compound, case, functional, remark, standard Gibbs free energy change at 25 °C [kJ/mol]
"aqueous conversion of [Cd(NH2OH)(H2O)5]²⁺ (octahedral, singlet, ligand bound by 1 amine N, protonated at O on N) to [Cd(NH2OH)(H2O)4]²⁺ (trigonal bipyramidal, singlet, ligand bound by 1 amine N, protonated at O on N)", "balanced by liquid water; ligand, in any protonation state: hydroxylamine", ωB97M-V/SMD//B3LYP-D4 with no outer waters, not checked against measurements, 11.5
"aqueous conversion of [Cu(C2H8N2)2(H2O)2]²⁺ (octahedral, doublet, ligand bound by 4 amine N) to [Cu(C2H8N2)2]²⁺ (square planar, doublet, ligand bound by 4 amine N)", "balanced by liquid water; ligand, in any protonation state: ethylenediamine", LC-ωPBE-D3(BJ)/SMD//B3LYP-D4 with no outer waters, not checked against measurements, -2.5
"aqueous conversion of [CoF4(H2O)2]²⁻ (octahedral, quartet) to [CoF4]²⁻ (tetrahedral, quartet)", H₂O(l) used to balance the equation, ωB97M-V/SMD//B3LYP-D4 with 12 explicit outer waters and a learned potential's vibrations, not checked against measurements; unsure by about 10 kJ/mol, 18.0
"aqueous conversion of [TeCl3(OH)(H2O)] (distorted square pyramidal, singlet) to [TeCl3(OH)] (seesaw, singlet)", H₂O(l) used to balance the equation, LC-ωPBE-D3(BJ)/SMD//B3LYP-D4 with no outer waters, not checked against measurements, 4.3
"aqueous conversion of [BaCl(H2O)7]⁺ (distorted dodecahedral, singlet) to [BaCl(H2O)6]⁺ (pentagonal bipyramidal, singlet)", H₂O(l) used to balance the equation, ωB97M-V/SMD//B3LYP-D4 with no outer waters, not checked against measurements, 0.0
"aqueous conversion of [In(C2H7NO)(OH)(H2O)3]²⁺ (distorted octahedral, singlet, ligand bound by 1 alcohol OH and 1 amine N, protonated at coordinated alcohol O) to [In(C2H8NO)(OH)2(H2O)3]²⁺ (octahedral, singlet, ligand bound by 1 alcohol OH, protonated at amine N and coordinated alcohol O)", "balanced by liquid water; ligand, in any protonation state: ethanolamine", LC-ωPBE-D3(BJ)/SMD//B3LYP-D4 with no outer waters, not checked against measurements, 14.1
"aqueous conversion of [Ca(C2H4O7P2)(H2O)4]²⁻ (octahedral, singlet, ligand bound by 2 phosphoryl O, protonated at alcohol O) to [Ca(C2H4O7P2)(H2O)5]²⁻ (capped octahedral, singlet, ligand bound by 2 phosphoryl O, protonated at alcohol O)", "balanced by liquid water; ligand, in any protonation state: 1-hydroxyethane-1,1-diphosphonate", ωB97M-V/SMD//B3LYP-D4 with 12 explicit outer waters and a learned potential's vibrations, not checked against measurements; unsure by about 10 kJ/mol, 17.0
"aqueous conversion of [VO(H2O2)(O2)(H2O)3]⁺ (distorted pentagonal bipyramidal, singlet, ligand bound by 2 O and 1 OH, protonated at O and coordinated O) to [V(O2)2(H2O)3]⁺ (pentagonal bipyramidal, singlet, ligand bound by 4 O)", "balanced by liquid water; ligand, in any protonation state: peroxide", PBE0-D3(BJ)/SMD//B3LYP-D4 with no outer waters, not checked against measurements, 2.9
"the aqueous conversion of [Ce(H2O)8]³⁺ (square antiprismatic, doublet) to [Ce(H2O)9]³⁺ (capped square antiprismatic, doublet)", balanced by liquid water, ωB97M-V/SMD//B3LYP-D4 with 12 explicit outer waters and a learned potential's vibrations, not checked against measurements; unsure by about 10 kJ/mol, 20.0
"aqueous conversion of [MoF5(H2O)] (octahedral, doublet) to [MoF5(H2O)2] (capped trigonal prismatic, doublet)", H₂O(l) used to balance the equation, LC-ωPBE-D3(BJ)/SMD//B3LYP-D4 with no outer waters, not checked against measurements, 37.1
"the aqueous conversion of [Cu(C3H2O4)(OH)(H2O)2]⁻ (square pyramidal, doublet, ligand bound by 2 carboxyl O) to [Cu(C3H2O4)(OH)(H2O)3]⁻ (square pyramidal, doublet, ligand bound by 1 carboxyl O)", "balanced by liquid water; ligand, in any protonation state: malonate", r²SCAN-D4/SMD//B3LYP-D4 with no outer waters, not checked against measurements, 24.8
"the aqueous conversion of [Cu(C7H5O2)(H2O)2] (T-shaped, singlet, ligand bound by 1 carboxyl O) to [Cu(C7H5O2)(H2O)] (linear, singlet, ligand bound by 1 carboxyl O)", "balanced by liquid water; ligand, in any protonation state: benzoate", ωB97M-V/SMD//B3LYP-D4 with no outer waters, not checked against measurements, -4.8
"aqueous conversion of [Zr(C3H2O4)2(H2O)4] (square antiprismatic, singlet, ligand bound by 4 carboxyl O) to [Zr(C3H2O4)2(H2O)3] (capped trigonal prismatic, singlet, ligand bound by 4 carboxyl O)", "balanced by liquid water; ligand, in any protonation state: malonate", PBE0-D3(BJ)/SMD//B3LYP-D4 with no outer waters, not checked against measurements, -11.8
"aqueous conversion of [Ga(NO3)(OH)(H2O)4]⁺ (octahedral, singlet, ligand bound by 1 O) to [Ga(NO3)(OH)(H2O)3]⁺ (octahedral, singlet, ligand bound by 2 O)", "balanced by liquid water; ligand, in any protonation state: nitrate", r²SCAN-D4/SMD//B3LYP-D4 with no outer waters, not checked against measurements, 4.5
"aqueous conversion of [In(C8H5O4)(OH)(H2O)4]⁺ (octahedral, singlet, ligand bound by 1 carboxyl O, protonated at carboxyl O) to [In(C8H4O4)(H2O)5]⁺ (pentagonal bipyramidal, singlet, ligand bound by 2 carboxyl O)", "balanced by liquid water; ligand, in any protonation state: phthalate", LC-ωPBE-D3(BJ)/SMD//B3LYP-D4 with no outer waters, not checked against measurements, 8.5
"aqueous conversion of [AsO(OH)3] (tetrahedral, singlet) to [As(OH)5] (trigonal bipyramidal, singlet)", H₂O(l) used to balance the equation, ωB97M-V/SMD//B3LYP-D4 with no outer waters, not checked against measurements, 17.1